Computed values

Within GGA-PBEsol, LaCoSiP (P4/nmm) is found to have an elastic constant C13 of 64.62 GPa, an elastic constant C33 of 170.0 GPa, an elastic constant C44 of 37.93 GPa, a maximum local spin moment of 0.374 μ_B, a Poisson's ratio νH in the Hill approximation of 0.280 and a longitudinal wave velocity of the polycrystalline aggregate of 5.394 km s⁻¹.
NbAu2 (P6/mmm) was studied in r²SCAN, where its elastic constant C13 equals 98.13 GPa, its elastic constant C33 equals 398.1 GPa, its elastic constant C44 equals 43.12 GPa, its Poisson's ratio νH in the Hill approximation equals 0.340, its longitudinal wave velocity of the polycrystalline aggregate equals 4.299 km s⁻¹ and its shear sound speed (polycrystalline) equals 2.115 km s⁻¹.
Within r²SCAN, La₂AlTe (R3̄m, rhombohedral) is found to have an elastic constant C13 of 41.47 GPa, an elastic constant C33 of 82.73 GPa, an elastic constant C44 of 42.46 GPa, a Poisson's ratio νH in the Hill approximation of 0.299, a longitudinal wave velocity of the polycrystalline aggregate of 3.855 km s⁻¹ and a shear sound speed (polycrystalline) of 2.063 km s⁻¹.
Within GGA-PBEsol, Fe₂CrCSn (P4/mmm, tetragonal) is found to have an elastic constant C13 of 115.8 GPa, an elastic constant C33 of 484.2 GPa, an elastic constant C44 of 98.63 GPa, a maximum local spin moment of 1.071 μ_B and a Poisson's ratio νH in the Hill approximation of 0.258.
Within GGA-PBEsol, Al₃PO₇ (R3m, rhombohedral) is found to have an elastic constant C13 of 121.3 GPa, an elastic constant C33 of 326.2 GPa, an elastic constant C44 of 89.97 GPa, a Poisson's ratio νH in the Hill approximation of 0.287, a longitudinal wave velocity of the polycrystalline aggregate of 9.469 km s⁻¹ and a shear sound speed (polycrystalline) of 5.173 km s⁻¹.
Within GGA-PBEsol, HgZn₅S₅Se (P3m1, trigonal) is found to have an elastic constant C13 of 45.57 GPa, an elastic constant C33 of 139.7 GPa, an elastic constant C44 of 23.98 GPa, a Poisson's ratio νH in the Hill approximation of 0.324, a longitudinal wave velocity of the polycrystalline aggregate of 4.618 km s⁻¹ and a shear sound speed (polycrystalline) of 2.355 km s⁻¹.
Cs₂TeO₄ (I4/mmm, tetragonal) was studied in GGA-PBEsol, where its elastic constant C13 equals 19.35 GPa, its elastic constant C33 equals 34.71 GPa, its elastic constant C44 equals 15.94 GPa, its Poisson's ratio νH in the Hill approximation equals 0.209, its longitudinal wave velocity of the polycrystalline aggregate equals 3.689 km s⁻¹ and its shear sound speed (polycrystalline) equals 2.236 km s⁻¹.
Within r²SCAN, CsLiHgTe₂ (I4̄m2, tetragonal) is found to have an elastic constant C13 of 12.16 GPa, an elastic constant C33 of 28.54 GPa, an elastic constant C44 of 10.41 GPa, a Poisson's ratio νH in the Hill approximation of 0.258, a longitudinal wave velocity of the polycrystalline aggregate of 2.458 km s⁻¹ and a shear sound speed (polycrystalline) of 1.404 km s⁻¹.